DFT results

compound & space group & case & method & remark & result \\
\hline
monoclinic TlSbP$_{2}$S$_{6}$ & P2$_{1}$, No. 4 & S vacancy, site 2a at 0.09 0.7 0.23 & HSE06 & further charges may be stable & transition level above valence band (+2/0) 0.66 eV; transition level below conduction band (+2/0) 1.97 eV; transition level above valence band (0/-1) 2.20 eV; transition level below conduction band (0/-1) 0.44 eV; transition level above valence band (-1/-2) 2.23 eV; transition level below conduction band (-1/-2) 0.40 eV \\
monoclinic HfO2 & P21/c & Ca on Hf's site next to Lu on Hf's site & HSE06 & the host may rearrange around Ca_Hf–Lu_Hf(-1); the host may rearrange around Ca_Hf(0) & binding energy (positive if they attract) (Ca_Hf(0) + Lu_Hf(-1) → Ca_Hf–Lu_Hf(-1)) 0.43 eV \\
orthorhombic TiOCl (titanium(III) oxychloride) & Pmmn, No. 59 & neutral Ti vacancy, Ti-rich & r2SCAN+U+rVV10 & - & formation energy 4.23 eV \\
baddeleyite (zirconia) & - & F–Ti defect pair ($\mathrm{F_{i}}$–$\mathrm{Ti_{Zr}}$) & HSE06 & Ti_Zr–F_i(+1) can rearrange into a lower defect; Ti_Zr–F_i(+1) is lower with its parts further apart; the host may rearrange around Ti_Zr–F_i(+1); a lower state of Ti_Zr–F_i(+1) may be missing; Ti_Zr–F_i can rearrange into a lower defect; F_i(+1) can rearrange into a lower defect; F_i can rearrange into a lower defect & binding energy (positive if they attract) (Ti_Zr(0) + F_i(+1) → Ti_Zr–F_i(+1)) 0.17 eV \\
cubic ordered InAs$_{0.25}$P$_{0.75}$ & P$\bar{4}$3m, No. 215 & S dopant on a P site & r2SCAN+rVV10 with HSE06 band edges & further charges may be stable & transition level above valence band (+1/0) 1.14 eV; transition level below conduction band (+1/0) 0.01 eV \\
Ti$_{x}$Ir$_{1-x}$O$_{2}$ (x = 0.75) & Pbca, No. 61 & random substitutional alloy & r2SCAN & - & mean sizes of spin moments in atomic spheres (Ir) 0.26 μB \\
orthorhombic CuHgSeBr & Pmma, No. 51 & H in an interstitial position, in the growth that favours it most & r2SCAN+rVV10 with HSE06 band edges & - & formation energy with Fermi level in mid gap 1.38 eV \\
hexagonal lanthanum oxide & P$\bar{3}$m1, No. 164 & oxygen–lanthanum divacancy ($\mathrm{V_{O}}$–$\mathrm{V_{La}}$) & PBE0 & the host may rearrange around v_La–v_O(+1); the host may rearrange around v_La(-1) & binding energy (positive if they attract) (v_La(-1) + v_O(+2) → v_La–v_O(+1)) 1.02 eV \\
SrCl2·2H2O & C2/c & (100) surface, ending in H over Cl, from the bulk band edges & HSE06 & - & ionization potential 7.43 eV \\
tetragonal ordered BeTe$_{0.6}$Se$_{0.4}$ & I$\bar{4}$m2, No. 119 & Te-on-Se antisite defect, in the growth that favours it most & r2SCAN with HSE06 band edges & - & formation energy with Fermi level at valence band top (charge 0) -0.05 eV \\
Sr2CaO3 & P-3m1 & Sr vacancy, in the growth that favours it most & r2SCAN with HSE06 band edges & - & formation energy with Fermi level at valence band top (charge +1) 3.42 eV; formation energy with Fermi level at valence band top (charge -1) 3.96 eV; formation energy with Fermi level at valence band top (charge -2) 5.27 eV \\
monoclinic CaGa$_{4}$ & C2/m, No. 12 & dilute limit of Si doping & r2SCAN & it replaces Ga & heat of solution at saturation 0.46 eV; change of volume -0.7 Å³ per solute atom \\